Computed values

Ba2Au3Zn4Sn (C222)
functional: r2SCAN
average DOS within approximately ±0.4 eV of the Fermi level: 0.469 states/eV per atom

Zr2VMnGe2 (P-4m2), (001) surface, 14.1 Å film
functional: r2SCAN
remark: doubtful
average DOS within approximately ±0.2 eV of the Fermi level: 0.605 states/eV per atom
degree of spin polarisation around EF: 21.43 %
largest atomic spin magnetic moment: 2.980 μ_B

BaCaZn(110) slab (P4/mmm), d_slab = 10.9 Å
functional: PET-OMAD-S (machine-learned potential)
surface energy per unit area: 0.34 J/m²

Pd4Si (Fdd2)
functional: optB88-vdW
average DOS within approximately ±0.4 eV of the Fermi level: 0.467 states/eV per atom